Computed values

crystal  space group  system  theory  remark  result
gas-phase dissociative ionization e⁻ + SbCl2(SMe) → SbCl(SMe)⁺ + Cl + 2 e⁻  -  -  CCSD(T)//ωB97X-D3(BJ)  not checked against measurements  thermodynamic threshold energy at 0 K 10.81 eV
gaseous TaF2(NH2)  -  name: amidodifluorotantalum  r2SCAN-D4//ωB97X-D3(BJ)  not checked against measurements  vertical ionization energy 6.97 eV; adiabatic IP 6.88 eV; adiabatic electron affinity EA_ad 0.61 eV; VDE of the anion 0.70 eV
polar orthorhombic (Pca21) ZrO2 with Ce on 3.12% of the cation sites  -  zero external stress, single Zr31CeO64 SQS cell, concerted ferroelectric switching via tetragonal geometry  DFT-PBEsol  not checked against measurements  ΔEsw (switching barrier) 35.6 meV per formula unit; energy difference between the reversed and initial states at fixed dopant positions -0.1 meV per formula unit; switched charge density along c divided by two (Ps) 53.0 μC/cm2
Mg2Ni3P  R-3m, No. 166  -  DFT-PBEsol  not checked against measurements  combined area of the spin-up and spin-down Fermi surfaces 29.8 Å⁻²; mean Fermi velocity vF 5.17 ×10⁵ m/s; DOS at EF 0.539 states/(eV atom)